[rev-vdW-DF2] 1T-chromium diselenide: magnetic moment = 0.73 Bohr magnetons per atom